Computed values

Q: What does HSE06-D3//r2SCAN+rVV10 give for GeH4 adsorbed on hydroxylated α-Al2O3(0001), with 15.3 bridging OH per nm² (coverage 0.73 per nm², intact) (remark: not checked against measurements)?
A: The adsorption energy (negative if bound) is -0.36 eV.

Q: What does HSE06-D3//r2SCAN+rVV10 give for atomic Cl adsorbed on bare diamond(100), with symmetric dimers (2×1) (surface concentration 0.99E14 cm-2) (remark: the same calculation in r2SCAN+rVV10 missed its lab check)?
A: The adsorption energy (negative if bound) is -3.24 eV and the adsorption energy (against half a free Cl2 molecule) is -1.92 eV.

Q: What does rev-vdW-DF2//r2SCAN+rVV10 give for O2 adsorbed on hydroxylated monoclinic HfO2(-111), with 2.3 terminal OH, 2.3 bridging OH and 2.3 H2O per nm² (non-dissociative adsorption, θ = 0.76 nm⁻²) (remark: not checked against measurements)?
A: The adsorption energy (negative if bound) is -0.16 eV.

Q: What does r2SCAN+rVV10 give for Ga(acac)3 adsorbed on α-cristobalite SiO2(101) with 4.9 single silanols per nm² (non-dissociative adsorption, θ = 0.61 nm⁻²) (remark: this method missed its lab check)?
A: The adsorption energy (negative if bound) is -1.44 eV.

Task: estimate the RPBE//rev-vdW-DF2 result for the CH3F adsorbate on an ε-TaN(10-11) slab with N termination (remark: the same calculation in rev-vdW-DF2 missed its lab check).
Answer: adsorption energy (negative if bound) -0.30 eV and formation energy (against CH4(g), HF(g) and H2(g)) 0.90 eV

Q: What does RPBE//rev-vdW-DF2 give for Al(dmap)(CH3)2 adsorbed on Al-terminated θ-CuAl2(001) (dmap: 1-dimethylamino-2-propoxide) (remark: the same calculation in rev-vdW-DF2 missed its lab check)?
A: The adsorption energy (negative if bound) is -0.19 eV and the formation energy (against Al(s), CH4(g), H2O(g), NH3(g) and H2(g)) is 5.62 eV.

Task: estimate the ωB97M-V//r2SCAN+rVV10 result for H2S adsorbed on bare Si(111), with adatoms and rest atoms (2×2) (coverage 0.65 per nm², intact) (remark: the same calculation in r2SCAN+rVV10 missed its lab check; at best metastable, as a reacted form is lower in r2SCAN+rVV10).
Answer: adsorption energy (negative if bound) -0.40 eV

Task: estimate the optB88-vdW//rev-vdW-DF2 result for the MoBr4 adsorbate on a Mo/Si-terminated (110) slab of tetragonal MoSi2 (remark: the same calculation in rev-vdW-DF2 missed its lab check).
Answer: adsorption energy (negative if bound) -5.34 eV and formation energy (against Mo(s), HBr(g) and H2(g)) -6.51 eV

Q: What does RPBE-D3//r2SCAN+rVV10 give for CoCp(CO)2 adsorbed on bare rutile SnO2(110) (coverage 0.78 per nm², intact) (remark: not checked against measurements; depends on the slab's thickness)?
A: The adsorption energy (negative if bound) is -1.17 eV.

Task: estimate the RPBE//rev-vdW-DF2 result for Mo(110) with adsorbed HF (remark: the same calculation in rev-vdW-DF2 missed its lab check).
Answer: adsorption energy (negative if bound) -0.05 eV

Q: What does r2SCAN+rVV10 give for W(CO)6 on the fully Si–OH terminated 4H-SiC(0001) surface (non-dissociative adsorption, θ = 1.02 nm⁻²) (remark: not checked against measurements; an idealized termination)?
A: The adsorption energy (negative if bound) is -0.42 eV.

Q: What does RPBE//rev-vdW-DF2 give for Ru(C2H5)Cp(CO)2 adsorbed on Ru(10-15) (remark: the same calculation in rev-vdW-DF2 missed its lab check)?
A: The adsorption energy (negative if bound) is -0.69 eV and the formation energy (against Ru(s), CH4(g), H2O(g) and H2(g)) is 11.42 eV.